First-principles data

We ran HSE06 on r2SCAN+rVV10 geometries on polar orthorhombic (Pca21) ZrO2 with Ce on 12.5% of the cation sites ((001) film at -2% biaxial strain, one quasi-random Zr28Ce4O64 cell, uniform polarization reversal with the polar and spacer layers swapping roles) and found that its calculated band gap (at the transition state) is 4.08 eV.
When layered hexagonal AlN, held flat, with Hf substituted on 6.25% of cation sites and 2.08% of cation sites left vacant for charge compensation (Al44Hf3N48 SQS supercell, one configuration, coherent with wurtzite (0001) at -3% biaxial strain) is calculated with r2SCAN+rVV10 (remark: the same calculation in HSE06 missed its lab check), the calculated band gap (counting any defect levels) is 3.31 eV.
When layered hexagonal (held flat) AlN with Mg on 16.7% of the cation sites and Si on 16.7% of the cation sites (clamped to the wurtzite phase's (0001) plane at +1% biaxial strain, one quasi-random Al32Mg8Si8N48 cell) is calculated with HSE06 on r2SCAN+rVV10 geometries (remark: this method missed its lab check), the calculated band gap (counting any defect levels) is 4.28 eV.
When α-PbO2-type TiO2 with 1 Y and 1 Sb both substituting for Ti per 16 formula units (lowest-energy config. found, stress σ = 0, s.g. P1) is calculated with HSE06 on r2SCAN+rVV10 geometries (remark: not checked against measurements; the α-PbO2-type cell's phonons weren't tested), the calculated band gap is 4.08 eV.